We ran HSE06 on r²SCAN geometries on a Ga atom (bonded to 4 O at 1.83 to 1.89 Å) (the lower in coupling of 2 such) in amorphous gallium zinc oxide with an atomic Ga:Zn ratio of 5:1 (non-defective cell, melt-quench realization 3) (remark: such values missed their lab check; a learned potential made the glass) and found that its NQCC C_Q for Ga-71 is 12.1 MHz.

We ran LAK on r²SCAN geometries on a Ga atom (bonded to 5 O; 3.81 Å from the defect) at an O vacancy (charge +2; the missing O was bonded to 3 Ga; nearest metals Ga at 1.8 Å, Ga at 2.3 Å, Ga at 2.4 Å, Ga at 2.5 Å and In at 3.5 Å) in amorphous indium gallium oxide with an atomic In:Ga ratio of 1:5 (remark: such values missed their lab check; a learned potential made the glass) and found that its NQCC C_Q for Ga-71 is 10.0 MHz.